Simulation summary

crystal  space group  system  method  remark  energy of substitution [eV]
HfMoSb4  Cm, #8  tin substituting for antimony (next to 3 Hf and 2 Mo), 1 in 32  rev-vdW-DF2  doubtful: it includes the strain energy of another functional's geometry  0.6
TaNbCo  Fmmm, #69  zinc substituting for cobalt, 1 in 12  r²SCAN  -  0.8
GdCo9Si2  I41/amd  Mn substituting for Co (12-fold site), 1 in 18  r²SCAN  doubtful: it includes the strain energy of another functional's geometry  -0.6
FeSi-type PdAl  -  silicon substituting for aluminum, 1 in 16  PET-MAD-S 1.6 (machine-learned potential)  -  0.7
Na3InSb2  P21/c, #14  tin substituting for antimony (site 3 of 4), 1 in 16  SevenNet-l3i5 (machine-learned potential)  -  0.7
Rb4AuICl2  P2/m, #10  tellurium substituting for chlorine (site 2 of 2), 1 in 8  r²SCAN+D3(BJ)  doubtful: it includes the strain energy of another functional's geometry  3.5
InGa3P3Sb  Pm  Cd substituting for In, 1 in 4  LAK  doubtful: it includes the strain energy of another functional's geometry  0.9
Cd2Zn2S3Te  Pm, #6  gallium substituting for zinc (next to 3 S and 1 Te), 1 in 8  GGA-PBEsol  -  1.0
NaAgTl2F6  R3  Cl substituting for F (2-fold site), 1 in 18  r²SCAN  -  1.4
La2Y2O  P4/mmm  Lu substituting for Y (14-fold site), 1 in 12  SevenNet-l3i5 (machine-learned potential)  -  0.1
CuAl3  I4/mmm  Hg substituting for Al (site 1 of 2), 1 in 24  HSE  -  0.4
Co6Cu  C2/m, #12  gold substituting for cobalt (next to 10 Co and 2 Cu), 1 in 30  GGA-PBEsol  -  0.7